First-principles data

## C2 Mg1 O4 (P21/c), neutral interstitial copper (Cu_i), 28-atom cell, from the pure elements
HSE06 results
remark: doubtful: it includes the strain energy of another functional's geometry
defect formation energy: 3.92 eV

## Al1 Cu3 Ni4 (Pmm2), neutral nickel-on-aluminum antisite (Ni_Al), 32-atom cell
HSE06 results
density of states within about 0.4 eV of the Fermi level: 0.499 states/eV per atom

## Rb2TiF5 (Immm)
PBEsol results
density of states within about 0.2 eV of the Fermi level: 0.340 states/eV per atom
spin polarisation near the Fermi level: 100 %
shear modulus (Hill average): 14.73 GPa
Young's modulus (Hill average): 39.15 GPa
largest spin moment on one atom: 0.760 μB
Poisson's ratio (Hill average): 0.329

## LaPt4Pd (P-6m2), In substituting for Pd, 1 in 6
r2SCAN+SOC results
density of states within about 0.4 eV of the Fermi level: 0.639 states/eV per atom

## Rb4Hg2O (C2/m), (010) surface, 10.6 Å film
LDA results
work function: 2.27 eV

## Al2 Ga3 In1 N6 (C2), (100) surface, 4.8 Å film
HSE06 results
ionization energy: 6.23 eV

## alpha-EuB3O6
PBEsol+SOC results
density of states within about 0.4 eV of the Fermi level: 0.651 states/eV per atom
largest spin moment on one atom: 5.984 μB
largest orbital moment on one atom, in size: 1.280 μB

## Ca1 I4 Li2 (C2/m), (110) surface, 8.6 Å film
LAK results
calculated band gap: 4.27 eV

## Ba1 Br2 H4 O2 (C2/c), (001) surface, 11.4 Å film
HSE06 results
surface energy: 0.15 J/m2

## Cs2MnF5 (P4/mmm)
HSE03 results
remark: not the ground state
calculated gap between filled and empty levels: 3.017 eV
largest spin moment on one atom: 3.477 μB

## Al5 Fe4 Ni1 (P4/mmm), (110) surface, 8.1 Å film
PBEsol results
surface energy: 2.22 J/m2

## Pt1 Se4 Te1, substitutional lithium on the platinum site (Li_Pt) in a sheet, 12.5% Li
HSE06 results
work function: 5.47 eV

## As1 Mn2 Sb1 (P-6m2), (11-20) surface, 3.7 Å film
r²SCAN results
work function: 4.68 eV

## Br1 Hg2 N1 (P63/mmc), substitutional chlorine on the bromine site (Cl_Br) (11-fold site), 1 in 8
HSE06 results
remark: doubtful: two programs disagree under PBEsol
calculated widest gap near the Fermi level: 2.096 eV
calculated gap between filled and empty levels: 2.096 eV

## AuCu3-type UAl3, (111) surface, 12.2 Å film
LDA (VWN) results
remark: not the ground state; doubtful
net moment: 0.51 μB/atom

## Cs5 F4 H1 (I4/m), (110) surface, 6.7 Å film
HSE12s results
electron affinity: 0.57 eV

## WMo9Ge6 (C2), neutral N interstitial, 32-atom cell, from the pure elements
r2SCAN+SOC results
remark: doubtful: it includes the strain energy of another functional's geometry
defect formation energy: 1.52 eV

## Al1 As1 In3 Sb3 (P3m1), substitutional silicon on the arsenic site (Si_As), 1 in 4
HSE06 results
density of states within about 0.4 eV of the Fermi level: 0.142 states/eV per atom

## Ta3TiC2Sn2 (P3m1)
HSE06 results
density of states within about 0.4 eV of the Fermi level: 0.375 states/eV per atom

## O8 Pb2 Ti3 (C2/m), (110) surface, 10.6 Å film
HSE06 results
calculated smallest direct gap: 4.142 eV

## Hg2 Se1 Te1 (Pmn21), (100) surface, 4.5 Å film
HSE06 results
remark: doubtful: it includes the strain energy of another functional's geometry
surface energy: 0.09 J/m2

## O11 Sr1 Ta4 (P6322)
sX-LDA results
calculated widest gap near the Fermi level: 4.694 eV
calculated gap between filled and empty levels: 4.694 eV

## Y3Ni6Al2 (Im-3m), Zr substituting for Y, 1 in 12
HSE06 results
density of states within about 0.4 eV of the Fermi level: 0.432 states/eV per atom

## Cu3 Ni2 Y2 (C2/m)
r2SCAN+rVV10 results
calculated band gap: 0.00 eV